Task: estimate the r2SCAN+U result for barium nickel iridium oxide (Ba2NiIrO6) [P3m1, No. 156] (remark: the crystal is unstable).
Answer: energy to give off O2 3.59 eV per molecule

Q: What does DFT-r2SCAN give for potassium bismuth protactinium oxide (K8Bi3Pa5O24) [P4/m, No. 83] (remark: the crystal is unstable)?
A: The energy to give off O2 is 0.90 eV per molecule.

Task: estimate the r2SCAN+U result for W(AsO3)(AsO4) [P2_13, No. 198] (remark: the crystal is unstable).
Answer: energy to give off O2 0.60 eV per molecule

Task: estimate the r2SCAN+U result for cesium thallium tungsten oxide (CsTlW2O8) [P-3, No. 147] (remark: the crystal is unstable).
Answer: energy to give off O2 -3.80 eV per molecule

Q: What does r2SCAN+U give for CsBiWO6 [Imma] (remark: the crystal is unstable)?
A: The energy to give off O2 is -0.32 eV per molecule.

Q: What does DFT-r2SCAN give for chromium protactinium oxide (CrPaO5) [Pbcm, No. 57] (remark: the crystal is unstable)?
A: The energy to give off O2 is -0.05 eV per molecule.

Task: estimate the r2SCAN+U result for rubidium manganese tungsten oxide (Rb6MnW2O12) [C2/m, No. 12] (remark: the crystal is unstable).
Answer: energy to give off O2 0.35 eV per molecule

Task: estimate the r2SCAN+U result for barium nickel niobium oxide (Ba2NiNbO6) [P6_3mc, No. 186] (remark: the crystal is unstable).
Answer: energy to give off O2 1.09 eV per molecule

Task: estimate the DFT-r2SCAN result for thallium rhodium ruthenium oxide (Tl4RhRu3O14) [Pmma, No. 51].
Answer: energy to give off O2 2.04 eV per molecule and mass that the first step gives off as O2 1.2 %

Task: estimate the DFT-r2SCAN result for LiSr2IrO6 [I4/m].
Answer: energy to give off O2 0.94 eV per molecule and mass that the first step gives off as O2 1.9 %

Q: What does DFT-r2SCAN give for Hg2Ru2O7 [Fd-3m]?
A: The energy to give off O2 is 1.41 eV per molecule and the mass that the first step gives off as O2 is 2.2 %.

Task: estimate the DFT-r2SCAN result for TlY2Pa3O12 [P-3m1] (remark: the crystal is unstable).
Answer: energy to give off O2 0.81 eV per molecule

Q: What does r2SCAN+rVV10 give for KLi2AgP2O7 [C222_1, No. 20] (species: O2)?
A: The energy to give off O2 is 3.37 eV per molecule and the mass that the first step gives off as O2 is 3.1 %.

Task: estimate the r2SCAN+U result for titanium tungsten oxide (Ti25WO53) [C2, No. 5] (remark: the crystal is unstable).
Answer: energy to give off O2 -11.02 eV per molecule

Q: What does r2SCAN+U give for Ba2ZnNiO5 [P-6m2] (remark: the crystal is unstable)?
A: The energy to give off O2 is 0.42 eV per molecule.

Task: estimate the r2SCAN+U result for Ag2CoGeO4 [Pc] (remark: the crystal is unstable).
Answer: energy to give off O2 0.18 eV per molecule

Q: What does DFT-r2SCAN give for Ba6La3Cu6Ta3O25 [Cmmm] (remark: the crystal is unstable)?
A: The energy to give off O2 is 0.97 eV per molecule.

Q: What does DFT-r2SCAN give for Ba4La2Cu4Ta2O17 [P4/mmm, No. 123] (remark: the crystal is unstable)?
A: The energy to give off O2 is 0.84 eV per molecule.

Task: estimate the r2SCAN+U result for Na2NiIrO6 [R3] (remark: the crystal is unstable).
Answer: energy to give off O2 -1.90 eV per molecule

Q: What does r2SCAN+U give for Ba2SrLa2Cu2Ti3O15 [Pma2] (remark: the crystal is unstable)?
A: The energy to give off O2 is 0.72 eV per molecule.

Task: estimate the r2SCAN+U result for strontium iron tungsten oxide (Sr9Fe5WO21) [Cm, No. 8] (remark: the crystal is unstable).
Answer: energy to give off O2 1.50 eV per molecule

Q: What does DFT-r2SCAN give for pyrochlore La2Ir2O7 (species: O2)?
A: The energy to give off O2 is 2.87 eV per molecule and the mass that the first step gives off as O2 is 4.5 %.

Task: estimate the DFT-r2SCAN result for potassium platinum oxide (K3PtO4) [P4/mmm, No. 123] (remark: the crystal is unstable).
Answer: energy to give off O2 0.09 eV per molecule

Q: What does r2SCAN+U give for strontium iron tungsten oxide (Sr12Fe7WO28) [P4mm, No. 99] (remark: the crystal is unstable)?
A: The energy to give off O2 is -1.15 eV per molecule.

Task: estimate the r2SCAN+U result for iron titanium oxide (Fe13Ti7O30) [P1, No. 1] (remark: the crystal is unstable).
Answer: energy to give off O2 2.06 eV per molecule

Task: estimate the DFT-r2SCAN result for chromium protactinium oxide (Cr2Pa2O11) [R-3m, No. 166].
Answer: energy to give off O2 0.08 eV per molecule and mass that the first step gives off as O2 2.6 %

Task: estimate the r2SCAN+U result for strontium iron titanium oxide (Sr2FeTiO6) [P4/mmm, No. 123] (remark: the crystal is unstable).
Answer: energy to give off O2 0.50 eV per molecule